First-principles data

Calculations on a neutral zinc-site vacancy in hexagonal ZnTe (space group P63mc) (Zn-rich chemical potentials, 36 atoms per supercell, biaxial ε∥ = +1% in (0001)) with DFT (PBE) yield an energy of formation of 2.33 eV. With DFT (PBE), we obtain for a neutral phosphorus-site vacancy in zinc blende InP (32-atom cell, In-rich growth conditions) an energy of formation of 2.09 eV. With MACE-MPA-0 (machine-learned potential), we obtain for neutral interstitial aluminum in rhombohedral Al4C3 (space group R-3m) (Al-rich chemical potentials, 49 atoms per supercell, biaxial ε∥ = +1.5% in (0001)) an energy of formation of 1.68 eV. With DFT (PBEsol), we obtain for a neutral oxygen-site vacancy (next to 2 Hf and 1 Zr) in Hf2ZrSnO8 (space group Pmmm) (pure-element reservoirs, 24-atom supercell) an energy of formation of 6.99 eV. With r2SCAN meta-GGA, we obtain for neutral interstitial cadmium in HgCd3S3Se (space group P3m1) (pure-element reservoirs, 32-atom supercell) an energy of formation of 0.77 eV. Calculations on a neutral Ge vacancy in Cu2Sb-type MnAlGe (space group P4/nmm) (24-atom cell, from the pure elements) with MACE-MPA-0 (machine-learned potential) yield an energy of formation of 2.22 eV. With revPBE, we obtain for a neutral zinc-site vacancy (site 4 of 7) in MgZn7O8 (space group P3m1) (pure-element reservoirs, 48-atom supercell) (remark: doubtful: it includes the strain energy of another functional's geometry) an energy of formation of 5.71 eV. With DFT (PBE), we obtain for a neutral rubidium-site vacancy in vacancy-ordered double perovskite Rb2PtCl6 (pure-element reservoirs, 36-atom supercell) an energy of formation of 5.29 eV. Calculations on a neutral tin-on-germanium antisite defect (site 4 of 4) in SnSi5Ge6 (space group Pmm2) (pure-element reservoirs, 24-atom supercell) with r2SCAN meta-GGA (remark: doubtful: it includes the strain energy of another functional's geometry) yield an energy of formation of 0.51 eV. With DFT (PBEsol), we obtain for a neutral In vacancy in InGaSbBi (space group R3m) (28-atom cell, from the pure elements) an energy of formation of 0.84 eV. With DFT-LDA, we obtain for a neutral nitrogen-site vacancy (site 2 of 4) in Hf2Zr3CN4 (space group Cm) (pure-element reservoirs, 30-atom supercell) (remark: doubtful: it includes the strain energy of another functional's geometry) an energy of formation of 3.87 eV. Calculations on a neutral C vacancy in Zr2CN (space group R-3m) (28-atom cell, from the pure elements) with r2SCAN meta-GGA (remark: doubtful: it includes the strain energy of another functional's geometry) yield an energy of formation of 1.99 eV. With PBE+D3(BJ), we obtain for a neutral tellurium-site vacancy (site 4 of 9) in Bi4InSbTe9 (space group P1) (pure-element reservoirs, 30-atom supercell) an energy of formation of 1.48 eV. With RPBE, we obtain for a neutral C interstitial in MoCrAl (space group I4mm) (27-atom cell, from the pure elements) (remark: doubtful: it includes the strain energy of another functional's geometry) an energy of formation of 0.21 eV. With PET-OMat-S (machine-learned potential), we obtain for a neutral indium-on-arsenic antisite defect in In3P2As (space group Pmm2) (pure-element reservoirs, 24-atom supercell) an energy of formation of 2.08 eV. With PET-OMAD-S (machine-learned potential), we obtain for a neutral silicon-site vacancy (site 2 of 3) in GeSi3C3Sn (space group P3m1) (pure-element reservoirs, 32-atom supercell) an energy of formation of -0.11 eV. Calculations on a neutral titanium-on-hafnium antisite defect (site 2 of 2) in Hf2ZrTiO8 (space group P2) (pure-element reservoirs, 36-atom supercell) with PET-OMat-S (machine-learned potential) yield an energy of formation of 1.74 eV. Calculations on a neutral germanium-site vacancy (next to 1 Ge and 3 Sn) in SnGe3 (space group P3m1) (36-atom cell, Ge-rich growth conditions) with r2SCAN meta-GGA (remark: doubtful: it includes the strain energy of another functional's geometry) yield an energy of formation of 1.10 eV. With DFT (PBEsol), we obtain for a neutral Si vacancy (site 2 of 2) in GeSi3O8 (space group C2) (24-atom cell, from the pure elements) an energy of formation of 15.39 eV. Calculations on a neutral tungsten-site vacancy in WMoSe2Te2 (space group P3m1) (pure-element reservoirs, 24-atom supercell) with rev-vdW-DF2 (remark: doubtful: it includes the strain energy of another functional's geometry) yield an energy of formation of 2.73 eV. With DFT (PBE), we obtain for a neutral aluminum-on-ruthenium antisite defect in B2 RuAl (space group Pm-3m) (32-atom cell, Ru-rich growth conditions) an energy of formation of 1.47 eV. With MACE-MPA-0 (machine-learned potential), we obtain for a neutral cesium-site vacancy in CsAuBr3 perovskite (space group I4/mmm) (pure-element reservoirs, 30-atom supercell) an energy of formation of 3.94 eV. Calculations on a neutral C vacancy (site 1 of 2) in C (space group C2/m) (36-atom cell, from the pure elements) with SCC-DFTB+LJ (tight binding) (remark: doubtful: it includes the strain energy of another functional's geometry) yield an energy of formation of 8.20 eV. With MACE-MPA-0 (machine-learned potential), we obtain for a neutral vanadium-on-molybdenum antisite defect in MoVS2Te2 (space group P3m1) (pure-element reservoirs, 24-atom supercell) (remark: doubtful: it includes the strain energy of another functional's geometry) an energy of formation of -0.02 eV. With SevenNet-l3i5+D3(BJ) (machine-learned potential), we obtain for a neutral Se vacancy (site 2 of 4) in InGa3Se4 (space group P3m1) (32-atom cell, from the pure elements) an energy of formation of 2.48 eV. Calculations on a neutral oxygen-site vacancy (4-fold site) in SnSiO4 (space group Cmmm) (pure-element reservoirs, 24-atom supercell) with MACE-MPA-0 (machine-learned potential) (remark: doubtful: a label or description may not fit the structure that was computed) yield an energy of formation of 3.63 eV. Calculations on a neutral Mg vacancy (6-fold site) in MgZn (space group P63/mmc) (36-atom cell, Zn-rich) with MACE-MPA-0 (machine-learned potential) yield an energy of formation of 0.24 eV. Calculations on a neutral As-on-P antisite in Al3PAsSb (space group P3m1) (24-atom cell, from the pure elements) with DFT (PBEsol) yield an energy of formation of 0.15 eV. Calculations on a neutral chromium-site vacancy (site 1 of 2) in MoCr3B4 (space group Amm2) (pure-element reservoirs, 24-atom supercell) with DFT-LDA (remark: doubtful: it includes the strain energy of another functional's geometry) yield an energy of formation of 2.67 eV. Calculations on a neutral tin-on-hafnium antisite defect in HfSnO4 (space group Cmmm) (in-plane biaxial strain of -0.75%, (001)-oriented ({001} in the tetragonal setting), supercell size 24 atoms, elemental reference states) with SevenNet-0+D3(BJ) (machine-learned potential) yield an energy of formation of 5.58 eV. With PET-MAD-S 1.6+D3(BJ) (machine-learned potential), we obtain for a neutral arsenic-site vacancy in Al4PAs2Sb (space group P-42m) (pure-element reservoirs, 64-atom supercell) an energy of formation of 3.53 eV. Calculations on a neutral nitrogen-site vacancy (site 1 of 4) in Ga2NAs (space group Cm) (pure-element reservoirs, 32-atom supercell) with DFT (PBE) yield an energy of formation of 1.35 eV.